DFT results

| crystal | symmetry | system | functional | r2SCAN+U+V band gap [eV] |
|---|---|---|---|---|
| tetragonal Tl2NiCoCl6 | P4/mmm, no. 123 | element: Co | r2SCAN+U+V (U and V by linear response) | 3.70 |
| RbFeO2 | I-42d | element: Fe | r2SCAN+U+V (U and V by linear response) | 4.15 |
| trigonal LiV2F6 | P-31c, no. 163 | element: V | r2SCAN+U+V (U and V by linear response) | 3.45 |